Simulation summary

Within r2SCAN+rVV10, monoclinic LaNa2NdSe4 (P2/m) is found to have an energy separation between the two highest valence bands of 0.00 eV.
monoclinic C14H14Cl2Zr (C2/c) was studied in r2SCAN+rVV10, where its absolute value of the nuclear quadrupole coupling constant of chlorine equals 16.4 MHz and its position of the highest-frequency peak in the chlorine NQR spectrum equals 9.12 MHz.
Within r2SCAN+rVV10, SnNTe (P21/c) is found to have an elastic stiffness C46 of -9.1 GPa.
Ca2Ni3Ge2 (Pmma) was studied in r²SCAN, where its elastic stiffness C11 equals 110 GPa, its elastic stiffness C12 equals 64.3 GPa, its elastic stiffness C13 equals 67.3 GPa, its elastic stiffness C22 equals 182 GPa, its elastic stiffness C23 equals 39.8 GPa and its elastic stiffness C33 equals 126 GPa.
Within r2SCAN+rVV10, monoclinic AcRb3Te6U2 (C2/m) is found to have a Rb 4p orbital occupancy per atom of 6.0, a barycentre of the filled part of the Rb 4p band referenced to the valence band edge Ev of -12.15 eV, an Ac 6d orbital occupancy per atom of 1.9, an Ac 5f orbital occupancy per atom of 0.4, a barycentre of the filled part of the Ac 5f band referenced to the valence band edge Ev of -3.26 eV and a U 6d orbital occupancy per atom of 1.9.
LiTiF5 (C2/c) was studied in r²SCAN, where its electron effective mass mn* (density of states) equals 19 m_0, its effective density of states for electrons at T = 300 K equals 2.1e+21 cm⁻³, its spacing of the two lowest CBs equals 0.00 eV, its valence-band hole effective mass equals 9.3 m_0, its mdh* equals 8.4 m_0 and its effective valence band density of states (300 K) equals 6.2e+20 cm⁻³.
monoclinic GaMg4Sn (C2/m) was studied in r²SCAN, where its ε″ (interband, 0.5 eV) equals 111, its ε″ (interband, 0.75 eV) equals 53, its ε″ (interband, 1 eV) equals 33, its ε″ (interband, 1.25 eV) equals 37, its ε″ (interband, 1.5 eV) equals 29 and its ε″ (interband, 2 eV) equals 34.
Within r2SCAN+U+rVV10, K3LiMn2Br9 (P-3m1) is found to have a principal component of the electric field gradient at the lithium site of 0.00 ×10²¹ V/m², a principal component of the electric field gradient at the manganese site of 0.44 ×10²¹ V/m², an EFG asymmetry parameter η at the Mn site of 0.00, an absolute value of the nuclear quadrupole coupling constant of manganese of 3.50 MHz and a position of the highest-frequency peak in the manganese NQR spectrum of 1.05 MHz.
Within r²SCAN, Sc2Fe3Al (P63/mmc) is found to have a volume dependence of the magnetic moment, ∂ln m/∂ln V of 1.10 and a bulk modulus B of 103 GPa.
trigonal CaNbO6V (P-31c) was studied in r²SCAN, where its electron effective mass mn* (density of states) equals 11 m_0, its effective density of states for electrons at T = 300 K equals 9e+20 cm⁻³, its spacing of the two lowest CBs equals 0.00 eV, its valence-band hole effective mass equals 3.1 m_0, its mdh* equals 8.5 m_0 and its effective valence band density of states (300 K) equals 6.2e+20 cm⁻³.
Within r²SCAN, Zr3NbC4 (R-3m) is found to have a mean Zr Bader volume of 11.3 Å3, a mean Nb Bader volume of 11.4 Å3 and a mean C Bader volume of 13.8 Å3.
monoclinic Br6CaCrCs2 (C2/m) was studied in r2SCAN+U+rVV10 shifted to the HSE06 gap, where its direct absorption onset at α = 1 μm⁻¹ equals 2.96 eV, its calculated E_onset − Eg equals 0.07 eV, its direct absorption onset at α = 10 μm⁻¹ equals 6.27 eV, its direct-transition absorption coefficient α(589 nm) equals 0.00 per μm and its limiting efficiency of a 0.5-micrometre-thick solar cell based on the direct absorption spectrum equals 2.3 %.
CeFe2Ge2 (I4/mmm) was studied in r²SCAN, where its elastic stiffness C11 equals 166 GPa, its elastic stiffness C12 equals 82.2 GPa, its elastic stiffness C13 equals 66.2 GPa, its elastic stiffness C33 equals 176 GPa, its elastic stiffness C44 equals 50.1 GPa and its elastic stiffness C66 equals 81.5 GPa.
tetragonal AuCu2Zr3 (P4mm) was studied in r²SCAN, where its net magnetization equals 0.00 μB per atom.
Within HSE, C7H10N2O2 (P-1) is found to have a calculated smallest direct band-gap energy Eg,dir of 4.52 eV and a calculated Eg^SOC of 4.48 eV.
Rb2SnBr2F4 (I4/mmm) was studied in r2SCAN+rVV10, where its electron effective mass mn* (density of states) equals 0.57 m_0, its effective density of states for electrons at T = 300 K equals 1.1e+19 cm⁻³, its spacing of the two lowest CBs equals 2.83 eV, its valence-band hole effective mass equals 2.4 m_0, its mdh* equals 4.2 m_0 and its effective valence band density of states (300 K) equals 2.2e+20 cm⁻³.